Calculated properties

bare Ru(0001), ethanol adsorbed, 1.01 nm² cell | r2SCAN+rVV10 | molecular adsorption energy, E(surface + molecule) − E(surface) − E(molecule) -1.01 eV
non-crystalline SiO$_{2}$ with 4.1 surface OH groups per square nanometer, tetrakis(tert-butoxo)hafnium adsorbed on a full inhibitor layer of trimethoxy(propyl)silane (bound by Si(nPr)(OMe)3 + H* → SiC5H13O2* + CH4O; 2.8 per nm²), less one molecule per cell,, supercell area of 1.45 nm² | HSE06-D3(BJ)//r2SCAN+rVV10 (remark: not checked against measurements; crowded by its periodic images; one patch of a glass that a learned potential made; the slab has a lower form) | molecular adsorption energy, E(surface + molecule) − E(surface) − E(molecule) -1.02 eV